| formula | symmetry | case | method | remark | ionization energy [eV] |
|---|---|---|---|---|---|
| trigonal I₆Li₂Pd | P3̄1m | 2D form, 2 ML | rVV10 | - | 6.12 |
| yttrium iodide (YI₃) | - | hafnium incorporated on the yttrium sublattice in a sheet, on 1 of 8 sublattice sites | HSE06 | - | 4.58 |
| rhombohedral I₂OTh | R3m | 2D form, 4 ML | LDA | doubtful | 5.90 |
| Cd2HgZn2Se5 | R3m | (11-20) surface, 8.3 Å film | PBEsol | - | 5.63 |
| Cd2Zn3S4Se | Imm2 | (100) surface, 7.9 Å film | LDA | - | 6.11 |
| ferruccite (sodium tetrafluoroborate) | - | (1 0 0) surface, 3.4 Å thick film | PBEsol | - | 9.17 |
| Hf₂Se₆Sn | - | 2D form | r2SCAN | - | 6.18 |
| orthorhombic Cs₂PdS₂ | Immm | (0 1 0) surface, 14.7 Å thick film | LDA | - | 3.70 |
| La2WN4 | Fddd | (001) surface, 13.1 Å film | r2SCAN+SOC | - | 5.11 |
| rhombohedral Pb₂S₃SeSn₂ | R3̄m | (101̄0) surface, 6.0 Å thick film | r2SCAN | - | 4.32 |
| orthorhombic HfS₄Sr₂ | Pbam | (1 0 0) surface, 14.6 Å thick film | optPBE-vdW | - | 5.36 |
| tetragonal Cl₄Cs₂O₂Ru | I4/mmm | (1 0 1) surface, 11.6 Å thick film | PBEsol | - | 5.96 |
| rhombohedral AsGaInN | R3m | (112̄0) surface, 9.3 Å thick film | TM | - | 4.67 |
| tetragonal ClMnO₃Sr₂ | P4/nmm | (1 0 0) surface, 7.7 Å thick film | HSE06 | - | 4.79 |
| BaSrW2O8 | I-4m2 | (100) surface, 7.8 Å film | r2SCAN+rVV10 | - | 7.52 |
| orthorhombic BaBrHO | Pnma | (0 1 0) surface, 6.5 Å thick film | LDA | - | 5.98 |
| rhombohedral BrCsO₃ | R3m | (112̄0) surface, 6.4 Å thick film | HSE06 | - | 7.31 |
| orthorhombic HgMg₂S₃ | Fdd2 | (0 1 0) surface, 12.1 Å thick film | PBEsol | - | 6.31 |
| tetragonal CaHfO₈V₂ | I4̄m2 | (1 0 0) surface, 3.5 Å thick film | PBEsol+U | - | 6.88 |
| orthorhombic CuLaO₃ | Ama2 | (0 1 0) surface, 6.3 Å thick film | HSE06 | - | 5.70 |
| tetragonal BaBi₂Mg₂ | I4/mmm | (1 0 1) surface, 13.2 Å thick film | r2SCAN | - | 4.46 |
| tetragonal AgO₄VZn | I4̄ | (1 0 0) surface, 5.1 Å thick film | r2SCAN | - | 7.00 |
| rhombohedral Al₂Ga₃P₂Sb₃ | R3m | (112̄0) surface, 4.1 Å thick film | PBEsol | - | 5.25 |
| monoclinic HfS₄Sn | C2/c | 2D form, 1 layer thick | HSE06+D3 | - | 7.37 |